DFT results

At the r²SCAN level, the barium lanthanum plutonium oxide BaLaPuO6 (P-31c) shows an energy above the ground-state hull of 77 meV per atom, a cohesive energy (E_coh) of 5.90 eV per atom, a ρ_calc of 6.21 g cm⁻³ and a spin-orbit-corrected formation energy per atom of -3.059 eV per atom.
At the r²SCAN level, BiCuZrS4 (Imma) shows an energy above the ground-state hull of 17 meV per atom, a cohesive energy (E_coh) of 4.35 eV per atom, a ρ_calc of 5.23 g cm⁻³ and a spin-orbit-corrected formation energy per atom of -0.916 eV per atom.